DFT results

Q: What does TM give for Si replacing In in Mg4In3 [P6_3/m] (x_Si = 8.33%)?
A: The density of states within about 0.4 eV of the Fermi energy is 0.413 states/eV per atom.

Q: What does r2SCAN give for CoCu3In6 [P3m1]?
A: The unit-cell edge length a is 4.478 angstrom, the unit-cell parameter c is 10.68 angstrom, the D_calc is 8.401 g/cc, the average nearest-neighbor distance is 2.642 angstrom and the closest atom–atom distance is 2.570 angstrom.

Task: estimate the EAM (force field) result for CoPt2Ni3 [P3m1].
Answer: C44 56.66 GPa, Poisson's ratio (Voigt–Reuss–Hill average) 0.357, longitudinal acoustic velocity (polycrystalline average) 4.338 km/s, transverse elastic wave velocity in the polycrystal 2.046 km/s and Debye temperature from elastic wave velocities 298.0 K

Task: estimate the r2SCAN result for Au substituting for Pd (12-fold site) in PdNi2Ge2 [P1] (1 in 6).
Answer: density of states within about 0.4 eV of the Fermi energy 0.411 states/eV per atom

Q: What does optB88-vdW give for the (100) surface of MgLaRhGe2 [I-4m2] (12.5 Å film)?
A: The work function Φ is 3.7 eV.

Task: estimate the HSE06 result for MgBe3Cd2Se6 [P1].
Answer: heat of formation -0.9 eV per atom

Q: What does LDA give for Cd replacing Sn in Ca3CoIn3Sn2 [P-62m] (1 out of 6) (remark: doubtful: it includes the strain energy of another functional's geometry)?
A: The ΔE_sub is 0.5 eV.

Q: What does BEEF-vdW give for neutral antisite Si on the Ge sublattice (site 3 of 7) in ordered Ge1.75Si0.25C [P3m1] (36 atoms per supercell)?
A: The density of states within about 0.4 eV of the Fermi energy is 0.179 states/eV per atom.

Q: What does PBEsol give for a (10-10) film of La3Pt2NiSn3 (thickness ≈ 13 Å, indices referred to the ordered cell)?
A: The work function Φ is 2.9 eV.

Q: What does PBEsol give for AgNiTe2 [R-3m]?
A: The density of states within about 0.4 eV of the Fermi energy is 0.541 states/eV per atom.

Task: estimate the HSE06 result for Ge replacing Sn in SnSb4Se7 [P-3m1] (1 out of 4).
Answer: calculated maximum bandgap in the neighbourhood of the Fermi energy 0.364 eV and calculated E_LUMO − E_HOMO 0.364 eV

Q: What does PBEsol give for a neutral Cd-site vacancy (site 1 of 2) in MgCd2Zn2Se5 [R3m] (vs. pure elements, 40 atoms/cell)?
A: The energy of formation is 3.1 eV.